The (101̄0) surface of TaCuSe₂ (space group P6₃mc, #186) was studied in DFT-r2SCAN, where its surface energy equals 0.51 J/m2. Within r²SCAN+rVV10, the (110) surface of CsPrCuTe3 (space group Cmcm) is found to have a surface energy of 0.41 J/m2. Within DFT-r2SCAN, the (111̄) surface of ScSbO₄ (space group P2₁/c, #14) is found to have a surface energy of 1.19 J/m2. The (001) surface of VSi₂ (vanadium disilicide) (space group F222, #22) was studied in DFT-r2SCAN, where its surface energy equals 2.24 J/m2. Within DFT-r2SCAN, the (310) surface of Pt3P3S3Cl (space group Cc) is found to have a surface energy of 0.84 J/m2. Within DFT-r2SCAN, the (001) surface of Ta₄AlGd₃O₁₂ (space group Pm, #6) is found to have a surface energy of 1.44 J/m2. Within r²SCAN+rVV10, the (10-2) surface of TeSe5 (space group P1) is found to have a surface energy of 0.24 J/m2. Within r²SCAN+rVV10, the (10-11) surface of SeO2 (space group P63/m) (remark: perhaps lowered by a distortion) is found to have a surface energy of 0.47 J/m2. The (001) surface of TaTi₄N₄ (space group I4/m, #87) was studied in DFT-r2SCAN, where its surface energy equals 1.65 J/m2. Within DFT-r2SCAN, the (100) surface of AlAsO4 (space group I41md) is found to have a surface energy of 1.05 J/m2. Within r²SCAN+rVV10, the (001) surface of ReTa₅Cs₆OCl₄F₃₀ (space group P1, #1) (remark: perhaps lowered by a distortion) is found to have a surface energy of 0.17 J/m2. Within DFT-r2SCAN, the (100) surface of AlSi₂ON₃ (space group P2₁/m, #11) is found to have a surface energy of 1.82 J/m2. The (112) surface of TiGaAcSrO₆ (space group P2₁/m, #11) was studied in DFT-r2SCAN, where its surface energy equals 1.33 J/m2. Within DFT-r2SCAN, the (0001) surface of Rb₂TeO₃ (rubidium tellurite) (space group P3̄, #147) (remark: may be polar) is found to have a surface energy of 0.49 J/m2. Within r²SCAN+U, the (001) surface of Mn₂NiHgO₆ (space group Cmcm, #63) is found to have a surface energy of 0.75 J/m2. Within DFT-r2SCAN, the (100) surface of CoZnIn2 (space group P42/mnm) (no spin) is found to have a surface energy of 1.15 J/m2. The (0001) surface of Y₁₄N₉S₅ (space group R3̄m, #166) was studied in DFT-r2SCAN, where its surface energy equals 1.73 J/m2. Within DFT-r2SCAN, the (012) surface of ordered Mg₀.₅Zn₀.₅Cl₂ (space group P2₁/c, #14) is found to have a surface energy of 0.14 J/m2. The (010) surface of ordered Hg₀.₅Zn₀.₅Se (space group Pna2₁, #33) was studied in DFT-r2SCAN, where its surface energy equals 0.25 J/m2. Within DFT-r2SCAN, the (110) surface of YGdH₂O₂ (space group I4̄2d, #122) is found to have a surface energy of 1.08 J/m2. Within DFT-r2SCAN, the (100) surface of Ge₃AsP (space group C2/m, #12) (remark: may be polar) is found to have a surface energy of 0.60 J/m2. Within DFT-r2SCAN, the (211) surface of WAgO₃ (space group Pm3̄m, #221) (remark: perhaps lowered by a distortion) is found to have a surface energy of 1.01 J/m2. Within DFT-r2SCAN, the (0001) surface of LuBO₃ (lutetium borate) (space group P6₃/m, #176) is found to have a surface energy of 1.31 J/m2. Within DFT-r2SCAN, the (101̄2) surface of NiLaP (space group P6₃/mmc, #194) (NM calculation) is found to have a surface energy of 1.13 J/m2. The (100) surface of CuAu-I ordered InGaAs2 (space group P-4m2) was studied in r²SCAN+rVV10, where its surface energy equals 0.75 J/m2. The (01-12) surface of BaNi3P7 (space group R3m) was studied in DFT-r2SCAN (remark: perhaps lowered by a distortion), where its surface energy equals 0.29 J/m2. Within r²SCAN+rVV10, the (112) surface of InSn2Br5 (space group I4/mcm) is found to have a surface energy of 0.25 J/m2. Within DFT-r2SCAN, the (001) surface of AlRu₄Si₃ (space group P4/mmm, #123) is found to have a surface energy of 2.17 J/m2. Within DFT-r2SCAN, the (110) surface of TlNi2O4 (space group Fd-3m) is found to have a surface energy of 1.01 J/m2. Within DFT-r2SCAN, the (112̄) surface of ZnCuLuAs₂ (space group P2/m, #10) is found to have a surface energy of 0.68 J/m2. Within DFT-r2SCAN, the (110) surface of Sn₇TiO₁₆ (space group Immm, #71) is found to have a surface energy of 1.38 J/m2. Within DFT-r2SCAN, the (210) surface of InRh₂Y (space group Fm3̄m, #225) is found to have a surface energy of 1.57 J/m2.